an intermediate in the gas-phase formation of Rh(CH₃)Cl₂ and Al(CH₃)₂Cl from RhCl₃ and Al(CH₃)₃ via ligand exchange (singlet, with both the old and the new bonds, off the path) was studied in ωB97X-D3(BJ) (remark: a ground state's spin is unsure), where its entropy at 298 K and 1 bar relative to the separated reactants equals -197.8 J/(mol K).
the complex of MoI<sub>3</sub> with SiH<sub>3</sub>I produced in the gas-phase abstraction reaction between MoI<sub>4</sub> and SiH<sub>3</sub> (spin multiplicity 4) was studied in ωB97X-D3(BJ), where its entropy at 298 K and 1 bar relative to the separated reactants equals -130.2 J/(mol K), its total Hirshfeld charge on the first reactant's atoms equals -0.14 e and its net spin population on the first reactant's atoms equals 2.97.
the reactant complex of the gas-phase insertion BBr3 + SiH2 → BBr2SiH2Br (singlet) was studied in ωB97X-D3(BJ), where its entropy at 298 K and 1 bar relative to the separated reactants equals -145.0 J/(mol K), its B-H distance (additional bond between the two reactants) equals 1.30 Å, its B-H Mayer bond order (additional bond between the two reactants) equals 0.53 and its total Hirshfeld charge on the first reactant's atoms equals -0.08 e.
the reactant complex of the gas-phase reaction Si(CH3)3(N(CH3)2) + Si(OH)(OSiH3)3 → Si(CH3)3(OSi(OSiH3)3) + HN(CH3)2 (singlet; second reactant: a molecular model of a lone silanol; surface modeled: silica) was studied in ωB97X-D3(BJ), where its entropy at 298 K and 1 bar relative to the separated reactants equals -207.3 J/(mol K) and its total Hirshfeld charge on the first reactant's atoms equals 0.16 e.
the reactant complex of the gas-phase protolysis Ir(EtCp)(chd) + HCl → Ir(chd)Cl + EtCpH (singlet; EtCpH: 1-ethylcyclopentadiene, chd: 1,3-cyclohexadiene) was studied in ωB97X-D3(BJ), where its entropy at 298 K and 1 bar relative to the separated reactants equals -131.8 J/(mol K) and its total Hirshfeld charge on the first reactant's atoms equals 0.06 e.
Within ωB97X-D3(BJ), the product complex of the gas-phase oxygen transfer Rh(acac) + N2O → RhO(acac) + N2 (triplet; acac: acetylacetonate) (remark: a ground state's spin is unsure) is found to have an entropy at 298 K and 1 bar relative to the separated reactants of -147.4 J/(mol K).
the complex of RuHF₄ with AlH₂F formed when RuF₅ and AlH₃ exchange ligands in the gas phase (quartet) was studied in ωB97X-D3(BJ) (ωB97X-V for some structures) (remark: a structure keeps a stray imaginary mode), where its entropy at 298 K and 1 bar relative to the separated reactants equals -131.6 J/(mol K).
the product complex of the gas-phase ligand exchange Ru(C2H5)Cp(CO)2 + BH3 → RuHCp(CO)2 + BH2CH2CH3 (singlet) was studied in ωB97X-D3(BJ), where its entropy at 298 K and 1 bar relative to the separated reactants equals -143.3 J/(mol K), its Ru-B distance (additional bond between the two reactants) equals 2.78 Å, its Ru-B Mayer bond order (additional bond between the two reactants) equals 0.18 and its total Hirshfeld charge on the first reactant's atoms equals 0.26 e.
the reactant complex of the gas-phase ligand exchange Ni(CH2CHCH2)Cp + AlH3 → NiH(CH2CHCH2) + AlH2Cp (spin multiplicity 1) was studied in ωB97X-D3(BJ), where its entropy at 298 K and 1 bar relative to the separated reactants equals -154.1 J/(mol K), its Ni-Al distance (additional bond between the two reactants) equals 2.79 Å, its Ni-Al Mayer bond order (additional bond between the two reactants) equals 0.16 and its total Hirshfeld charge on the first reactant's atoms equals 0.26 e.
the pre-reaction complex of the gas-phase ligand exchange IrF<sub>6</sub> + SiH<sub>3</sub>N(CH<sub>3</sub>)<sub>2</sub> → Ir(N(CH<sub>3</sub>)<sub>2</sub>)F<sub>5</sub> + SiH<sub>3</sub>F (spin multiplicity 4) was studied in ωB97X-D3(BJ), where its entropy at 298 K and 1 bar relative to the separated reactants equals -137.9 J/(mol K), its total Hirshfeld charge on the first reactant's atoms equals -0.62 e and its net spin population on the first reactant's atoms equals 2.02.
Within ωB97X-D3(BJ), the reactant complex of the gas-phase reaction Si(CH3)3(N(CH3)2) + HOSiH2OSiH2OH → Si(CH3)3(OSiH2OSiH2OH) + HN(CH3)2 (singlet; second reactant: a molecular model of a pair of neighbouring silanols; surface modeled: silica) is found to have an entropy at 298 K and 1 bar relative to the separated reactants of -196.6 J/(mol K) and a total Hirshfeld charge on the first reactant's atoms of 0.16 e.
the reactant complex (RC) of the protolysis TaBr<sub>5</sub>(g) + CH<sub>3</sub>OH(g) → Ta(CH<sub>3</sub>O)Br<sub>4</sub>(g) + HBr(g) (spin multiplicity 1) was studied in ωB97X-D3(BJ), where its entropy at 298 K and 1 bar relative to the separated reactants equals -146.7 J/(mol K) and its total Hirshfeld charge on the first reactant's atoms equals -0.21 e.
Within ωB97X-D3(BJ), the reactant complex (RC) of the protolysis TaF<sub>5</sub>(g) + HCl(g) → TaClF<sub>4</sub>(g) + HF(g) (spin multiplicity 1) is found to have an entropy at 298 K and 1 bar relative to the separated reactants of -116.4 J/(mol K) and a total Hirshfeld charge on the first reactant's atoms of -0.24 e.
an intermediate in the gas-phase formation of NbCl<sub>4</sub>I and AlClI<sub>2</sub> from NbCl<sub>5</sub> and AlI<sub>3</sub> via ligand exchange (spin singlet, original and newly formed bonds coexisting) was studied in ωB97X-D3(BJ), where its entropy at 298 K and 1 bar relative to the separated reactants equals -167.9 J/(mol K) and its total Hirshfeld charge on the first reactant's atoms equals 0.09 e.
Within ωB97X-D3(BJ), the product complex of the gas-phase silylation Ni(CH2CHCH2)Cp + SiH4 → Ni(SiH3)Cp + CH3CHCH2 (spin multiplicity 1) is found to have an entropy at 298 K and 1 bar relative to the separated reactants of -139.7 J/(mol K), a C-Si distance (additional bond between the two reactants) of 2.92 Å, a C-Si Mayer bond order (additional bond between the two reactants) of 0.13 and a total Hirshfeld charge on the first reactant's atoms of 0.04 e.
the reactant complex of the gas-phase silylation AlCl3 + SiH2Cl2 → Al(SiHCl2)Cl2 + HCl (singlet) was studied in ωB97X-D3(BJ), where its entropy at 298 K and 1 bar relative to the separated reactants equals -147.2 J/(mol K), its Al-Cl distance (additional bond between the two reactants) equals 2.42 Å, its Al-Cl Mayer bond order (additional bond between the two reactants) equals 0.47 and its total Hirshfeld charge on the first reactant's atoms equals -0.24 e.
Within ωB97X-D3(BJ), the reactant complex of the gas-phase reaction HfCl4 + Si(OOH)(OSiH3)3 → Hf(OOSi(OSiH3)3)Cl3 + HCl (singlet; second reactant: a molecular model of a hydroperoxide; surface modeled: silica) is found to have an entropy at 298 K and 1 bar relative to the separated reactants of -211.6 J/(mol K), a Hf-O distance (shorter additional bond between the two reactants) of 2.32 Å, a Hf-O Mayer bond order (shorter additional bond between the two reactants) of 0.33, a Hf-O distance (longer additional bond between the two reactants) of 2.34 Å, a Hf-O Mayer bond order (longer additional bond between the two reactants) of 0.27 and a total Hirshfeld charge on the first reactant's atoms of -0.20 e.
Within ωB97X-D3(BJ), the entrance-channel complex of the gas-phase ReF<sub>6</sub> + Al(CH<sub>3</sub>)<sub>3</sub> → Re(CH<sub>3</sub>)F<sub>5</sub> + Al(CH<sub>3</sub>)<sub>2</sub>F exchange reaction (total electron spin 1/2) is found to have an entropy at 298 K and 1 bar relative to the separated reactants of -132.6 J/(mol K), a total Hirshfeld charge on the first reactant's atoms of 0.21 e and a net spin population on the first reactant's atoms of 1.00.
Within ωB97X-D3(BJ), the reactant complex of the gas-phase protolysis Zn(C2H5)2 + (CH3)2NNH2 → Zn(CH3N(CH3)NH)(C2H5) + C2H6 (singlet) is found to have an entropy at 298 K and 1 bar relative to the separated reactants of -176.1 J/(mol K) and a total Hirshfeld charge on the first reactant's atoms of -0.15 e.
Within ωB97X-D3(BJ), the reactant complex of the gas-phase reaction Mo(cyclo[CH2CHCHCHCHCHCH])(CO)2 + C6H5OH → MoH(cyclo[CH2CHCHCHCHCHCH])(OC6H5)(CO)2 (singlet; second reactant: a molecular model of a phenolic hydroxyl; surface modeled: an oxidised carbon mask, or a resist) is found to have an entropy at 298 K and 1 bar relative to the separated reactants of -187.0 J/(mol K), a Mo-C distance (shorter additional bond between the two reactants) of 2.66 Å, a Mo-C Mayer bond order (shorter additional bond between the two reactants) of 0.23, a Mo-C distance (longer additional bond between the two reactants) of 2.87 Å, a Mo-C Mayer bond order (longer additional bond between the two reactants) of 0.14 and a total Hirshfeld charge on the first reactant's atoms of -0.13 e.
Within ωB97X-D3(BJ), the reactant complex of the gas-phase reaction HfCpCl3 + Si(OCH3)(OSiH3)3 → Hf(OSi(OSiH3)3)Cl3 + cyclo[CH(CH3)CHCHCHCH] (singlet; second reactant: a molecular model of a methoxy group; surface modeled: silica) is found to have an entropy at 298 K and 1 bar relative to the separated reactants of -266.4 J/(mol K), a Hf-O distance (additional bond between the two reactants) of 2.36 Å, a Hf-O Mayer bond order (additional bond between the two reactants) of 0.24 and a total Hirshfeld charge on the first reactant's atoms of -0.15 e.
the product complex for the gas-phase silylation reaction RhCl(CO)<sub>2</sub> + Si<sub>2</sub>H<sub>6</sub> → Rh(SiH<sub>3</sub>)(CO)<sub>2</sub> + SiH<sub>3</sub>Cl (spin multiplicity 1) was studied in ωB97X-D3(BJ), where its entropy at 298 K and 1 bar relative to the separated reactants equals -161.2 J/(mol K), its Rh-Si distance (additional bond between the two reactants) equals 2.32 Å, its Rh-Si Mayer bond order (additional bond between the two reactants) equals 0.85, its Rh-H distance (additional bond between the two reactants) equals 1.67 Å, its Rh-H Mayer bond order (additional bond between the two reactants) equals 0.55 and its total Hirshfeld charge on the first reactant's atoms equals 0.11 e.
the reactant complex of the gas-phase reaction HfCpCl3 + Si(NH2)3 → HfCpCl2 + SiCl(NH2)3 (doublet; second reactant: a molecular model of a K centre, which is a threefold Si with an unpaired electron; surface modeled: silicon nitride) was studied in ωB97X-D3(BJ), where its entropy at 298 K and 1 bar relative to the separated reactants equals -217.1 J/(mol K), its Hf-N distance (additional bond between the two reactants) equals 2.39 Å, its total Hirshfeld charge on the first reactant's atoms equals -0.33 e and its net spin population on the first reactant's atoms equals 0.03.
Within ωB97X-D3(BJ), the reactant complex of the gas-phase oxidative addition Rh(acac)(CO) + CH3CH2I → Rh(C2H5)(acac)I(CO) (singlet; acac: acetylacetonate) is found to have an entropy at 298 K and 1 bar relative to the separated reactants of -169.8 J/(mol K) and a total Hirshfeld charge on the first reactant's atoms of -0.22 e.